Simulation summary

- amorphous InGaZnO4, O atom (bonded to 1 In and 2 Ga; 2.67 Å from the defect) at an O vacancy holding one H (charge +1; as H on metal; the missing O was bonded to 1 In, 1 Ga and 1 Zn; nearest metals Zn at 2.0 Å, Ga at 2.0 Å, In at 2.5 Å, Ga at 2.7 Å and Ga at 3.1 Å): LAK on r2SCAN geometries (remark: such values missed their lab check; a learned potential made the glass) nuclear quadrupole coupling constant C_Q of ¹⁷O 5.04 MHz